harmonic transition-state theory on rev-vdW-DF2 gives the decomposition of chemisorbed or physisorbed CH₃CHNCH₃ to surface-bound CH₃CNCH₃ and H on Al/Rh-terminated RhAl(110) (remark: this method missed its lab check on barriers) a log10 of the forward rate constant in s⁻¹ (200 °C) of 12.4, a log10 of the forward rate constant in s⁻¹ (300 °C) of 12.6, a log10 of the forward rate constant in s⁻¹ (400 °C) of 12.7, a log10 of the backward rate constant in s⁻¹ (300 °C, per site at unit coverages) of 6.4 and a log10 of the reaction probability per collision from the gas (300 °C) of 0.0.

harmonic transition-state theory on rev-vdW-DF2 gives the reaction TiI4* + Al* → TiI3* + AlI* on Al-terminated γ-TiAl(110) (remark: this method missed its lab check on barriers; an adsorbed state has a lower form, perhaps behind a barrier; DFT didn't follow the whole path) a log10 of the forward rate constant in s⁻¹ (200 °C, per site at unit coverages) of 11.1, a log10 of the forward rate constant in s⁻¹ (300 °C, per site at unit coverages) of 11.2 and a log10 of the forward rate constant in s⁻¹ (400 °C, per site at unit coverages) of 11.3.

harmonic transition-state theory on rev-vdW-DF2 predicts that HCOOH* → HCOO* + H* on Mo(110) precovered with 5.3 Br/nm² (1.12 nm² cell) (remark: this method missed its lab check on clean surfaces' barriers; the layer rearranges into a higher form than its reference, and a lower one may exist) has a log10 of the forward rate constant in s⁻¹ (200 °C) of 10.4, a log10 of the forward rate constant in s⁻¹ (300 °C) of 11.1, a log10 of the forward rate constant in s⁻¹ (400 °C) of 11.5 and a log10 of the backward rate constant in s⁻¹ (300 °C, per site at unit coverages) of 0.5.

harmonic transition-state theory on RPBE//rev-vdW-DF2 predicts that C₂H₂* → 2 CH* on Rh(111) has a log10 of the forward rate constant in s⁻¹ (200 °C) of 5.5, a log10 of the forward rate constant in s⁻¹ (300 °C) of 6.8, a log10 of the forward rate constant in s⁻¹ (400 °C) of 7.7, a log10 of the backward rate constant in s⁻¹ (300 °C, per site at unit coverages) of 2.9 and a log10 of the reaction probability per collision from the gas (300 °C) of 0.0.

harmonic transition-state theory on rev-vdW-DF2 gives the reaction Ni(tmeda)Cl2* + SiI3* → Ni(tmeda)Cl* + SiClI3* on Si-terminated NiSi2(111) (tmeda: tetramethylethylenediamine) (remark: this method missed its lab check on barriers; the path may rise further; only an estimate, as no saddle converged) a log10 of the forward rate constant in s⁻¹ (200 °C, per site at unit coverages) of 3.7, a log10 of the forward rate constant in s⁻¹ (300 °C, per site at unit coverages) of 5.1, a log10 of the forward rate constant in s⁻¹ (400 °C, per site at unit coverages) of 6.2 and a log10 of the backward rate constant in s⁻¹ (300 °C, per site at unit coverages) of 1.1.

harmonic transition-state theory on r²SCAN+rVV10//rev-vdW-DF2 gives the decomposition of surface-bound Nb(CH₃)₂Cl₂ to surface-bound Nb(CH₃)Cl₂ and CH₃ on silicon-terminated NbSi₂(101̄2) (remark: the same calculation in rev-vdW-DF2 missed its lab check on barriers; the surface itself rearranges; only an estimate, as no saddle converged) a log10 of the forward rate constant in s⁻¹ (200 °C) of 12.5, a log10 of the forward rate constant in s⁻¹ (300 °C) of 12.6, a log10 of the forward rate constant in s⁻¹ (400 °C) of 12.6 and a log10 of the backward rate constant in s⁻¹ (300 °C, per site at unit coverages) of 0.2.

harmonic transition-state theory on RPBE//rev-vdW-DF2 gives the reaction Ru(CH2)Cp(CO)2* → RuCp(CO)2* + CH2* on Ru(0001) a log10 of the forward rate constant in s⁻¹ (200 °C) of 12.7, a log10 of the forward rate constant in s⁻¹ (300 °C) of 12.7, a log10 of the forward rate constant in s⁻¹ (400 °C) of 12.8 and a log10 of the backward rate constant in s⁻¹ (300 °C, per site at unit coverages) of 4.6.

harmonic transition-state theory on rev-vdW-DF2 predicts that the reaction Ti(Cp)* + H* → Ti* + CpH* on Si-terminated C49-TiSi2(021) (axes a < c < b) (remark: this method missed its lab check on barriers; only an estimate, as no saddle converged) has a log10 of the forward rate constant in s⁻¹ (200 °C, per site at unit coverages) of -16.2, a log10 of the forward rate constant in s⁻¹ (300 °C, per site at unit coverages) of -11.0, a log10 of the forward rate constant in s⁻¹ (400 °C, per site at unit coverages) of -7.3 and a log10 of the backward rate constant in s⁻¹ (300 °C, per site at unit coverages) of 7.8.

harmonic transition-state theory on rev-vdW-DF2 predicts that CH₂CHC(O)CHCCC* → CH₂CC(O)CHCCC* + H* on Ir(211) (remark: this method missed its lab check on barriers; the barrier may be far too high, as the path may not begin at the reactant's lowest pose) has a log10 of the forward rate constant in s⁻¹ (200 °C) of 6.6, a log10 of the forward rate constant in s⁻¹ (300 °C) of 7.9, a log10 of the forward rate constant in s⁻¹ (400 °C) of 8.8 and a log10 of the backward rate constant in s⁻¹ (300 °C, per site at unit coverages) of 6.8.

harmonic transition-state theory on RPBE//rev-vdW-DF2 gives CH₃C(C)(CH₃)NH₂* → CH₃C(C)(CH₂)NH₂* + H* on Co(0001) (remark: the barrier may be too low, as DFT didn't follow the whole path) a log10 of the forward rate constant in s⁻¹ (200 °C) of -1.1, a log10 of the forward rate constant in s⁻¹ (300 °C) of 1.2, a log10 of the forward rate constant in s⁻¹ (400 °C) of 2.9 and a log10 of the backward rate constant in s⁻¹ (300 °C, per site at unit coverages) of 6.4.

harmonic transition-state theory on rev-vdW-DF2 gives the dissociation of adsorbed SiH₃N(CH₃)₂ to adsorbed N(CH₃)₂ and SiH₃ on Si-terminated TiSi(210) (lattice constants b < c < a) (remark: this method missed its lab check on barriers) a log10 of the forward rate constant in s⁻¹ (200 °C) of 7.5, a log10 of the forward rate constant in s⁻¹ (300 °C) of 8.5, a log10 of the forward rate constant in s⁻¹ (400 °C) of 9.2, a log10 of the backward rate constant in s⁻¹ (300 °C, per site at unit coverages) of 8.8 and a log10 of the reaction probability per collision from the gas (300 °C) of 0.0.

harmonic transition-state theory on RPBE//rev-vdW-DF2 gives the reaction Mo(CO)* → Mo* + CO* on Si-terminated Mo5Si3(110) a log10 of the forward rate constant in s⁻¹ (200 °C) of -0.9, a log10 of the forward rate constant in s⁻¹ (300 °C) of 1.6, a log10 of the forward rate constant in s⁻¹ (400 °C) of 3.4 and a log10 of the backward rate constant in s⁻¹ (300 °C, per site at unit coverages) of 6.2.

harmonic transition-state theory on rev-vdW-DF2 gives the dissociation of adsorbed Al(N(CH₃)₂)(Me-amd) into Al(N(CH₃)₂)* and Me-amd* on Al/Ir-terminated IrAl(110) (Me-amd: N,N'-dimethylacetamidinate) (remark: this method missed its lab check on barriers; DFT didn't follow the whole path) a log10 of the forward rate constant in s⁻¹ (200 °C) of 2.2, a log10 of the forward rate constant in s⁻¹ (300 °C) of 3.9, a log10 of the forward rate constant in s⁻¹ (400 °C) of 5.1 and a log10 of the backward rate constant in s⁻¹ (300 °C, per site at unit coverages) of 8.2.

harmonic transition-state theory on RPBE//rev-vdW-DF2 predicts that the decomposition of chemisorbed or physisorbed CH₃NHCHCH₂ to surface-bound CH₃NHCHCH and H on Co/Si-terminated CoSi(100) has a log10 of the forward rate constant in s⁻¹ (200 °C) of 7.0, a log10 of the forward rate constant in s⁻¹ (300 °C) of 8.3, a log10 of the forward rate constant in s⁻¹ (400 °C) of 9.2, a log10 of the backward rate constant in s⁻¹ (300 °C, per site at unit coverages) of 9.3 and a log10 of the reaction probability per collision from the gas (300 °C) of -4.7.

harmonic transition-state theory on RPBE//rev-vdW-DF2 gives the reaction Al(C2H5)(EtCp)* → Al(C2H5)* + (EtCp)* on Al/Co-terminated CoAl(110) (remark: the program warned about an electronic state; the saddle has no imaginary mode on a rigid slab) a log10 of the forward rate constant in s⁻¹ (200 °C) of 10.7, a log10 of the forward rate constant in s⁻¹ (300 °C) of 11.1 and a log10 of the forward rate constant in s⁻¹ (400 °C) of 11.4.

harmonic transition-state theory on rev-vdW-DF2 predicts that the reaction Ni(dmap)2* → Ni(CH3N(CH3)CHCH(CH3)O)(dmap)* + H* on Ni/Si-terminated NiSi(111) precovered with 2.6 Si per nm² (1.54 nm² cell, dmap: 1-dimethylamino-2-propoxide) (remark: this method missed its lab check on clean surfaces' barriers; may be too fast, as any rise to the separated fragments isn't counted) has a log10 of the forward rate constant in s⁻¹ (200 °C) of -8.3, a log10 of the forward rate constant in s⁻¹ (300 °C) of -4.7, a log10 of the forward rate constant in s⁻¹ (400 °C) of -2.1 and a log10 of the reaction probability per collision from the gas (300 °C) of -7.4.

harmonic transition-state theory on r²SCAN+rVV10//rev-vdW-DF2 predicts that the reaction HN(CH3)2* → N(CH3)2* + H* on Si-terminated hexagonal MoSi2(10-11) (remark: the same calculation in rev-vdW-DF2 missed its lab check on barriers) has a log10 of the forward rate constant in s⁻¹ (200 °C) of 5.0, a log10 of the forward rate constant in s⁻¹ (300 °C) of 6.5, a log10 of the forward rate constant in s⁻¹ (400 °C) of 7.5, a log10 of the backward rate constant in s⁻¹ (300 °C, per site at unit coverages) of 2.5 and a log10 of the reaction probability per collision from the gas (300 °C) of -0.1.

harmonic transition-state theory on RPBE//rev-vdW-DF2 predicts that the reaction Rh(acac)3* → Rh(CH3C(O)CHC(CH2)O)(acac)2* + H* on Si-terminated MnP-type RhSi(011) (axes b < a < c) (acac: acetylacetonate) (remark: the barrier may be too low, as DFT didn't follow the whole path; the reactant is unbound in this method, so this means little) has a log10 of the forward rate constant in s⁻¹ (200 °C) of 3.2, a log10 of the forward rate constant in s⁻¹ (300 °C) of 4.8 and a log10 of the forward rate constant in s⁻¹ (400 °C) of 5.9.

harmonic transition-state theory on r²SCAN+rVV10//rev-vdW-DF2 predicts that the reaction of adsorbed N,N'-dimethylacetamidinate with adsorbed N₂H₄ to give adsorbed N,N'-dimethylacetamidine and adsorbed NH₂NH on Cu(111) (HMe-amd: N,N'-dimethylacetamidine, Me-amd: N,N'-dimethylacetamidinate) (remark: the same calculation in rev-vdW-DF2 missed its lab check on barriers) has a log10 of the forward rate constant in s⁻¹ (200 °C, per site at unit coverages) of 7.5, a log10 of the forward rate constant in s⁻¹ (300 °C, per site at unit coverages) of 8.1, a log10 of the forward rate constant in s⁻¹ (400 °C, per site at unit coverages) of 8.5 and a log10 of the backward rate constant in s⁻¹ (300 °C, per site at unit coverages) of 9.3.

harmonic transition-state theory on RPBE//rev-vdW-DF2 predicts that the reaction Ta((CH3)3CN)N* → TaN* + (CH3)3CN* on N-terminated ε-TaN(10-11) (remark: no saddle, and the path may rise further) has a log10 of the forward rate constant in s⁻¹ (200 °C) of -4.2, a log10 of the forward rate constant in s⁻¹ (300 °C) of -1.4, a log10 of the forward rate constant in s⁻¹ (400 °C) of 0.6 and a log10 of the backward rate constant in s⁻¹ (300 °C, per site at unit coverages) of -1.8.

harmonic transition-state theory on RPBE//rev-vdW-DF2 gives the splitting of adsorbed Al(N(CH₃)₂)I2 into surface-bound Al(N(CH₃)₂)I and one iodine adatom on the Al/Sc-terminated (111) face of Al₃Sc a log10 of the forward rate constant in s⁻¹ (200 °C) of 11.1, a log10 of the forward rate constant in s⁻¹ (300 °C) of 11.3, a log10 of the forward rate constant in s⁻¹ (400 °C) of 11.5, a log10 of the backward rate constant in s⁻¹ (300 °C, per site at unit coverages) of 9.3 and a log10 of the reaction probability per collision from the gas (300 °C) of 0.0.

harmonic transition-state theory on optB88-vdW//rev-vdW-DF2 predicts that the formation of Mo(NH₂)Cl* and HCl* from Mo(HCl)(NH₂)Cl* on the Mo/N-terminated (001) facet of β-phase Mo₂N (remark: the same calculation in rev-vdW-DF2 missed its lab check on barriers; only an estimate, as no saddle converged) has a log10 of the forward rate constant in s⁻¹ (200 °C) of 11.0, a log10 of the forward rate constant in s⁻¹ (300 °C) of 11.2 and a log10 of the forward rate constant in s⁻¹ (400 °C) of 11.4.

harmonic transition-state theory on r²SCAN+rVV10//rev-vdW-DF2 predicts that the reaction SiI2N(C(CH3)(NCH3))(CH3)* → SiIN(C(CH3)(NCH3))(CH3)* + I* on Sc/Si-terminated ScSi(010) (axes c < a < b) (remark: the same calculation in rev-vdW-DF2 missed its lab check on barriers; the program warned about an electronic state; the saddle is mainly another motion than the bond's breaking) has a log10 of the forward rate constant in s⁻¹ (200 °C) of 11.5, a log10 of the forward rate constant in s⁻¹ (300 °C) of 11.7, a log10 of the forward rate constant in s⁻¹ (400 °C) of 11.9 and a log10 of the backward rate constant in s⁻¹ (300 °C, per site at unit coverages) of -6.1.

harmonic transition-state theory on r²SCAN+rVV10//rev-vdW-DF2 gives the reaction Al(CH3)3* → Al(CH3)2* + CH3* on Al-terminated RuAl(100) precovered with 6.5 CH3 per nm² (1.07 nm² cell) (remark: the same calculation in rev-vdW-DF2 missed its lab check on clean surfaces' barriers; the layer rearranges into a higher form than its reference, and a lower one may exist; only an estimate, as no saddle converged; may be too fast, as any rise to the separated fragments isn't counted) a log10 of the forward rate constant in s⁻¹ (200 °C) of -3.9, a log10 of the forward rate constant in s⁻¹ (300 °C) of -1.4, a log10 of the forward rate constant in s⁻¹ (400 °C) of 0.3 and a log10 of the reaction probability per collision from the gas (300 °C, if the layer doesn't block it) of -14.1.

harmonic transition-state theory on optB88-vdW//rev-vdW-DF2 predicts that the reaction Pt(CO)2* → Pt(CO)* + CO* on Si-terminated PtSi(011) (axes b < a < c) (remark: the same calculation in rev-vdW-DF2 missed its lab check on barriers) has a log10 of the forward rate constant in s⁻¹ (200 °C) of 6.0, a log10 of the forward rate constant in s⁻¹ (300 °C) of 7.1, a log10 of the forward rate constant in s⁻¹ (400 °C) of 7.9 and a log10 of the backward rate constant in s⁻¹ (300 °C, per site at unit coverages) of 9.6.

harmonic transition-state theory on rev-vdW-DF2 predicts that CH₂CCH₂(ads) → CH₂C(ads) + CH₂(ads) on IrSi(011) with Si termination, axes b < a < c (remark: this method missed its lab check on barriers) has a log10 of the forward rate constant in s⁻¹ (200 °C) of 3.0, a log10 of the forward rate constant in s⁻¹ (300 °C) of 4.7, a log10 of the forward rate constant in s⁻¹ (400 °C) of 6.0, a log10 of the backward rate constant in s⁻¹ (300 °C, per site at unit coverages) of 7.6 and a log10 of the reaction probability per collision from the gas (300 °C) of 0.0.

harmonic transition-state theory on optB88-vdW//rev-vdW-DF2 gives SiF₄(a) → SiF₃(a) + F(a) on the Si-terminated (112) face of the tetragonal polymorph of WSi₂ (remark: the same calculation in rev-vdW-DF2 missed its lab check on barriers; DFT didn't follow the whole path) a log10 of the forward rate constant in s⁻¹ (200 °C) of 2.1, a log10 of the forward rate constant in s⁻¹ (300 °C) of 3.7, a log10 of the forward rate constant in s⁻¹ (400 °C) of 4.8, a log10 of the backward rate constant in s⁻¹ (300 °C, per site at unit coverages) of -5.1 and a log10 of the reaction probability per collision from the gas (300 °C) of -8.9.

harmonic transition-state theory on optB88-vdW//rev-vdW-DF2 predicts that splitting of chemisorbed SiClI₃ into adsorbed SiClI₂ and an iodine adatom on Si-terminated Mo₃Si(110) (remark: the same calculation in rev-vdW-DF2 missed its lab check on barriers; the barrier may be too low, as DFT didn't follow the whole path) has a log10 of the forward rate constant in s⁻¹ (200 °C) of 11.0, a log10 of the forward rate constant in s⁻¹ (300 °C) of 11.3, a log10 of the forward rate constant in s⁻¹ (400 °C) of 11.5, a log10 of the backward rate constant in s⁻¹ (300 °C, per site at unit coverages) of 5.9 and a log10 of the reaction probability per collision from the gas (300 °C) of 0.0.